First-principles data

| Crystal | Case | Theory | Remark | Charge state of lowest formation energy with E$_F$ at the VBM of In$_2$O$_3$ in the bixbyite structure [e] | Most stable charge state for E$_F$ at the bixbyite In$_2$O$_3$ CBM [e] |
|---|---|---|---|---|---|
| vacant O site with nitrogen introduced, located close to where amorphous Al$_2$O$_3$ meets the (001) face of bixbyite In$_2$O$_3$ | 1.2 Å into the a-Al$_2$O$_3$ from interface 1 | r²SCAN | one site in one model; shallow levels aren't counted | 3 | 0.00 |